TiGe2O6 in C2, monoclinic was studied in PBE, where its energy of mixing from GeO2 and TiO2 in the P3121 structure equals -3.547 meV/atom.